Compound, System, Method, Remark, Thermodynamic threshold energy at 0 K [eV]
the gas-phase dissociative ionization e⁻ + SiH(OH) → SiH⁺ + OH + 2 e⁻, -, r2SCAN-D4//ωB97X-D3(BJ), not checked against measurements, 13.18
dissociative attachment process e + C2F5Br → F + CF3CFBr⁻ in the gas phase, parent molecule: bromopentafluoroethane, PBE0-D3(BJ)//ωB97X-D3(BJ), not checked against measurements, 2.80
the gas-phase dissociative electron attachment e⁻ + LiI → Li + I⁻, -, CCSD(T)//ωB97X-D3(BJ), not checked against measurements, 0.55
"dissociative (e,2e) reaction of gas-phase SiCl3(NH2) leading to neutral SiCl2(NH2) and the Cl⁺ ion", -, CCSD(T)//ωB97X-D3(BJ), not checked against measurements, 17.67
gas-phase ion-pair formation e⁻ + Ga(tBu) → Ga⁺ + tBu⁻ + e⁻, -, PBE0-D3(BJ)//ωB97X-D3(BJ), not checked against measurements, 8.31
the gas-phase ion-pair formation e⁻ + Rh(C2H4) → Rh⁻ + C2H4⁺ + e⁻, -, ωB97M-V//ωB97X-D3(BJ), not checked against measurements; an atom's spin-orbit lowering may be too small, 11.06
gas-phase dissociative electron attachment e⁻ + WEtCl5 → WEtCl4⁻ + Cl, -, B2GP-PLYP-D3(BJ)//ωB97X-D3(BJ), not checked against measurements, -0.71
"dissociative (e,2e) reaction of gas-phase Ti(O)H leading to neutral TiO and the H⁺ ion", -, r2SCAN-D4//ωB97X-D3(BJ), not checked against measurements, 15.98
electron-induced dipolar dissociation of gaseous AsOF3 into O⁻ and AsF3⁺, -, CCSD(T)//ωB97X-D3(BJ), not checked against measurements, 13.85
"process e⁻ + Ge(OH)2 → Ge(OH) + OH⁻ (dissociative attachment, gas phase)", -, B2GP-PLYP-D3(BJ)//ωB97X-D3(BJ), not checked against measurements, 2.79
gas-phase dissociative ionization e⁻ + Si(NMe2)(OMe)2 → Si(OMe)2 + NMe2⁺ + 2 e⁻, -, CCSD(T)//ωB97X-D3(BJ), "not checked against measurements; a ground state's spin is unsure; the ion is taken intact, though it has a lower isomer", 10.90
the gas-phase dissociative electron attachment e⁻ + ZrF4(PH3) → ZrF4⁻ + PH3, -, PBE0-D3(BJ)//ωB97X-D3(BJ), not checked against measurements, -0.18
electron-induced dipolar dissociation of gaseous SnH3F into F⁻ and SnH3⁺, -, B2GP-PLYP-D3(BJ)//ωB97X-D3(BJ), not checked against measurements, 9.20
gas-phase dissociative electron attachment e⁻ + AlCl2(dmae) → AlCl2 + dmae⁻, dmae: 2-dimethylaminoethoxo, PBE0-D3(BJ)//ωB97X-D3(BJ), not checked against measurements, 4.23
the gas-phase ion-pair formation e⁻ + Si(nPr)F2 → Si(nPr)F⁺ + F⁻ + e⁻, -, ωB97M-V//ωB97X-D3(BJ), not checked against measurements, 9.99
gas-phase EI fragmentation pathway Cu(O2CH)2 + e⁻ → [Cu(O2CH)]⁺ + O2CH + 2e⁻, -, r2SCAN-D4//ωB97X-D3(BJ), not checked against measurements, 12.34